Simulation summary

RuLaBa2O6 in R-3, uniaxial strain ε = +2% along [0001]; MACE-MPA-0+D3(BJ) (machine-learned potential); strain energy per atom: 1.913 meV/atom; uniaxial normal stress (compression negative): 1.852 GPa
In2AlSe3 in P1, +3.6% axial strain along [010] at fixed cross-section; SevenNet-0+D3(BJ) (machine-learned potential); strain energy per atom: 7.730 meV/atom; uniaxial normal stress (compression negative): 2.357 GPa
Pd9CoFe2 in P4/mmm, sheared by +6.75% between the [001] and [100] axes; EAM (force field); strain energy per atom: 17.27 meV/atom; shear stress τ: 5.832 GPa
Sn3Np in P4/mmm, (100)-plane biaxial strain: +1.5%; MACE-MPA-0 (machine-learned potential); strain energy per atom: 3.422 meV/atom; average in-plane stress (tensile positive): 1.415 GPa
Cu4Ti3 in I4/mmm, +1.5% axial strain along [110] at fixed cross-section; EAM (force field) (remark: doubtful: it relaxed to a cell whose proportions differ from the given one's by over 8%); strain energy per atom: 1.924 meV/atom; uniaxial normal stress (compression negative): 2.781 GPa
Mg2CdHgTe4 in I-4, +1.5% biaxial strain in the (001) plane; PET-OMat-S (machine-learned potential); strain energy per atom: 1.611 meV/atom; average in-plane stress (tensile positive): 0.486 GPa
ZnAl2Se4 (zinc aluminum selenide) in R-3m, (0001)-plane biaxial strain: +3%; MACE-MPA-0+D3(BJ) (machine-learned potential); strain energy per atom: 14.70 meV/atom; average in-plane stress (tensile positive): 3.243 GPa
diboron trioxide-I, +3% axial strain along [0001] at fixed cross-section; PBEsol; strain energy per atom: 0.624 meV/atom; uniaxial normal stress (compression negative): 1.293 GPa
trigonal barium silicide in P-3m1, -3% axial strain along [1-100] at fixed cross-section; CHGNet 0.3.0 (machine-learned potential); strain energy per atom: 5.914 meV/atom; uniaxial normal stress (compression negative): -2.461 GPa
Bi2YInO6 in Pc, +1.2% biaxial strain in the (001) plane; PET-OMat-S (machine-learned potential); strain energy per atom: 2.374 meV/atom; average in-plane stress (tensile positive): 2.090 GPa
Fe5Si7 in I4mm, -3% biaxial strain in the (001) plane; r2SCAN (remark: doubtful); strain energy per atom: 29.35 meV/atom; average in-plane stress (tensile positive): -12.07 GPa
Al2Ga2NP3 in P3m1, uniaxial strain ε = +1.5% along [0001]; GFN1-xTB (tight binding); strain energy per atom: 1.709 meV/atom; uniaxial normal stress (compression negative): 1.827 GPa
orthorhombic perovskite potassium metaniobate, sheared by +1.5% between the [001] and [100] axes; HSE06; strain energy per atom: 0.720 meV/atom; shear stress τ: 1.230 GPa
Co3MoW2 in Pmm2, ε_biax = +2.4% in the (010) plane, all other strains zero; HSE06; strain energy per atom: 28.66 meV/atom; average in-plane stress (tensile positive): 13.93 GPa
BaTi2O5 (BT2) in C2/m, sheared by +2.25% between the [100] and [010] axes; SevenNet-l3i5 (machine-learned potential); strain energy per atom: -0.214 meV/atom; shear stress τ: 1.592 GPa
GeH3Cl in Cmc21, -2% biaxial strain in the (001) plane; r2SCAN+D3(BJ); strain energy per atom: 0.557 meV/atom; average in-plane stress (tensile positive): -0.287 GPa
Hg3SSe2 in P3m1, uniaxial strain ε = -2% along [0001]; Stillinger-Weber (force field); strain energy per atom: 2.197 meV/atom; uniaxial normal stress (compression negative): -1.283 GPa
CrTiP in P-62m, (0001)-plane biaxial strain: +1.6%; PET-OMat-S (machine-learned potential); strain energy per atom: 9.166 meV/atom; average in-plane stress (tensile positive): 7.016 GPa
AuCuAg12 in Cmmm, uniaxial strain ε = +1% along [100]; SevenNet-l3i5 (machine-learned potential); strain energy per atom: 0.230 meV/atom; uniaxial normal stress (compression negative): 0.426 GPa
MnFeGe2 in P4/mmm, -2.25% biaxial strain in the (100) plane, other dimensions held; MACE-MPA-0 (machine-learned potential); strain energy per atom: 12.55 meV/atom; average in-plane stress (tensile positive): -8.666 GPa
kesterite copper zinc tin sulphide, -3.6% axial strain along [110] at fixed cross-section; vdW-DF2; strain energy per atom: 8.741 meV/atom; uniaxial normal stress (compression negative): -3.501 GPa
Al3B3N3SbP2 in P31m, +1.5% biaxial strain in the (0001) plane, other dimensions held; PET-OMat-S (machine-learned potential); strain energy per atom: 6.131 meV/atom; average in-plane stress (tensile positive): 5.131 GPa
AlMo4W2Ti in R3m, +2% axial strain along [0001] at fixed cross-section; PET-OMat-S (machine-learned potential); strain energy per atom: 6.209 meV/atom; uniaxial normal stress (compression negative): 6.152 GPa
A15 SnTa3, (110)-plane biaxial strain: -1%; CHGNet 0.3.0 (machine-learned potential); strain energy per atom: 1.766 meV/atom; average in-plane stress (tensile positive): -1.580 GPa
MnFe3Co3 in Fmm2, +2.4% uniaxial strain along [010]; MACE-MPA-0 (machine-learned potential); strain energy per atom: 4.461 meV/atom; uniaxial normal stress (compression negative): 5.334 GPa
As2S3 (arsenious sulfide) in P-1, (001)-plane biaxial strain: +1%; MACE-MPA-0+D3(BJ) (machine-learned potential); strain energy per atom: 0.724 meV/atom; average in-plane stress (tensile positive): 0.488 GPa
CdGaSbS in R3m, -1.5% biaxial strain in the (11-20) plane; PBEsol; strain energy per atom: 4.362 meV/atom; average in-plane stress (tensile positive): -1.626 GPa
Cu4P3S4 in P-1, ε_biax = -2.4% in the (001) plane, all other strains zero; MACE-MPA-0 (machine-learned potential); strain energy per atom: 6.571 meV/atom; average in-plane stress (tensile positive): -2.395 GPa
RuO4 (ruthenium tetraoxide) in C2/c, (001)-plane biaxial strain: -1%; BEEF-vdW; strain energy per atom: 0.461 meV/atom; average in-plane stress (tensile positive): -0.220 GPa
SnGeSe2 in C2/m, uniaxial strain ε = -1% along [0001]; TM; strain energy per atom: 0.382 meV/atom; uniaxial normal stress (compression negative): -0.584 GPa
Zn4CdSeTe4 in Cm, sheared by +3.6% between the [0001] and [1-100] axes; Stillinger-Weber (force field); strain energy per atom: 2.508 meV/atom; shear stress τ: 0.787 GPa
In7Te in Fm-3m, uniaxial strain ε = -1.5% along [110]; MACE-MPA-0 (machine-learned potential); strain energy per atom: 0.234 meV/atom; uniaxial normal stress (compression negative): -0.179 GPa